Computed values

Q: What does HSEsol give for orthorhombic Au2BaSi2 (Fmmm)?
A: The volume per atom is 20.6 Å^3/atom.

Task: estimate the DFT-r2SCAN result for FeCo4 (I4/m).
Answer: enthalpy of formation -0.03 eV/atom

Task: estimate the SevenNet-0+D3(BJ) (machine-learned potential) result for tetragonal Sc3LuS4F4 (I4mm) (+0.75% biaxial strain in the (110) plane).
Answer: energy relative to the unstrained structure 0.814 meV per atom and direction-averaged in-plane stress σ_ip (positive for tension) 1.217 GPa

Q: What does r2SCAN+D4 give for orthorhombic SrO3 (Aea2)?
A: The volume per atom is 14.1 Å^3/atom.

Q: What does HSEsol+SOC give for rhombohedral ordered In0.2Al0.8Sb0.2As0.8 (R3m) (+1% biaxial strain in the (11-20) plane)?
A: The calculated lowest direct bandgap is 1.058 eV, the energy relative to the unstrained structure is 2.225 meV per atom and the direction-averaged in-plane stress σ_ip (positive for tension) is 1.428 GPa.

Task: estimate the DFT-r2SCAN result for LuLiSSe (R-3m) (remark: without LO-TO splitting).
Answer: maximum zone-center phonon frequency (no LO-TO splitting) 340 1/cm

Task: estimate the LMBJ result for orthorhombic ordered Mg0.5Zn0.5S0.75Se0.25 (Cmm2).
Answer: calculated bandgap energy 3.82 eV

Q: What does DFT (LDA) give for Ba2Sr2P2O (I4/mmm) (+1% biaxial strain in the (001) plane)?
A: The calculated lowest direct bandgap is 0.537 eV.

Task: estimate the DFT-PBEsol result for Cs2Cd2F4BrCl (I4mm) (on the lattice of Rb2Cd2F4BrCl).
Answer: calculated bandgap energy 3.03 eV

Q: What does DFT-PBEsol give for IrAg5 (Cmmm)?
A: The bulk modulus B_0 is 147 GPa.

Task: estimate the MACE-MPA-0 (machine-learned potential) result for orthorhombic Ga2Ag3Ca (Cmmm) (+2% biaxial strain in the (001) plane).
Answer: lowest ω_opt(Γ) (< 0 if imaginary) 27.88 1/cm

Task: estimate the DFT-r2SCAN result for rhombohedral ordered Ti0.5Hf0.5C (R-3m) (on the lattice of TiVC2).
Answer: lowest ω_opt(Γ) (< 0 if imaginary) 273.9 1/cm, phonon-induced electrical resistivity parallel to the basal plane at 300 K 7.339 μΩ·cm, phonon contribution to the c-axis resistivity at 300 K 6.744 μΩ·cm, dimensionless electron–phonon coupling λ_el-ph 0.148 and electron mean free path (EMFP) at 300 K 40.89 nm

Q: What does SCAN give for cubic Fe4VMg (F-43m) (remark: doubtful)?
A: The N(E) within ~0.2 eV of E_F is 0.397 states/eV per atom, the degree of spin polarisation around E_F is -11.72 % and the maximum site-projected spin moment is 2.516 Bohr magnetons.

Task: estimate the DFT-PBEsol result for tetragonal Al2Co3W (P4/mmm) (+1.5% biaxial strain in the (001) plane).
Answer: lowest ω_opt(Γ) (< 0 if imaginary) 124.6 1/cm

Q: What does DFT-r2SCAN give for Hf4GeC2P (P-6m2)?
A: The calculated bandgap energy is 0.00 eV.

Q: What does MACE-MPA-0 (machine-learned potential) give for monoclinic InTlRb2Br4 (P2/m)?
A: The bulk modulus B_0 is 15 GPa.

Task: estimate the r2SCAN50 result for rhombohedral BaB2SiO6 (R-3).
Answer: calculated bandgap energy 10.15 eV

Q: What does PET-MAD-S 1.6 (machine-learned potential) give for Ti2VB2 (P4/mbm)?
A: The bulk modulus B_0 is 174 GPa.

Task: estimate the MACE-MPA-0 (machine-learned potential) result for LaY2Au2Zn (I4mm).
Answer: polycrystalline shear modulus in the Voigt-Reuss-Hill approximation 20.20 GPa, Hill Young's modulus E_H 54.94 GPa, max. Γ phonon freq. (computed cell) 138.8 1/cm, enthalpy of mixing ΔH_mix from the P4/mmm end members Y3Au2Zn and La3Au2Zn 16.97 meV per atom, Poisson's ratio (Hill) 0.360 and longitudinal sound velocity v_l (polycrystalline) 3.256 km/s

Q: What does DFT-HSE06 give for ScIn3O6 (Pmn21) (remark: doubtful: it includes the strain energy of another functional's geometry)?
A: The enthalpy of mixing ΔH_mix from the Pnma end members Sc2O3 and In2O3 is -0.255 meV per atom.

Task: estimate the SevenNet-0 (machine-learned potential) result for rhombohedral Cr3N2 (R-3m) (remark: without LO-TO splitting).
Answer: maximum zone-center phonon frequency (no LO-TO splitting) 710 1/cm

Q: What does DFT-r2SCAN give for orthorhombic Zn3BeSeTeS2 (Pmm2)?
A: The volume per atom is 20.9 Å^3/atom.

Q: What does DFT-PBEsol give for Ga3AlSb4 (P-43m) (at 4 GPa)?
A: The calculated bandgap energy is 0.53 eV.

Q: What does HSEsol give for TiMoN2 (I41/amd) (on the lattice of TiNbN2)?
A: The N(E) within ~0.2 eV of E_F is 0.496 states/eV per atom.

Task: estimate the DFT-PBEsol result for Ca2ZrTiN4 (P4mm) (remark: without LO-TO splitting).
Answer: maximum zone-center phonon frequency (no LO-TO splitting) 821 1/cm

Q: What does DFT-PBEsol give for orthorhombic Rh3AsP (I212121) (+2.4% biaxial strain in the (100) plane)?
A: The lowest ω_opt(Γ) (< 0 if imaginary) is -85.91 1/cm.

Task: estimate the DFT (LDA) result for tetragonal AuMg5 (P4/mmm).
Answer: enthalpy of formation -0.21 eV/atom

Q: What does GW (G0W0 from r2SCAN) give for anti-Ruddlesden-Popper Ca4Sb2O (I4/mmm) (on the lattice of Ca4Bi2O)?
A: The calculated lowest direct bandgap is 2.560 eV.

Task: estimate the rVV10 result for triclinic ordered ScClI0.5Br1.5 (P1) (remark: doubtful).
Answer: electron effective mass 1.51 m0

Q: What does HSEsol give for tetragonal ordered Sr0.5Ca0.5RuGe (P4mm)?
A: The N(E) within ~0.4 eV of E_F is 0.236 states/eV per atom.

Task: estimate the HSE03 result for rhombohedral ordered Ga0.5Al0.5N (R-3m) (+0.8% uniaxial strain along [11-20]).
Answer: calculated lowest direct bandgap 3.921 eV

Task: estimate the DFT-PBEsol result for trigonal Zn2Au2Ba3As4 (P-3m1) (remark: without LO-TO splitting).
Answer: maximum zone-center phonon frequency (no LO-TO splitting) 192 1/cm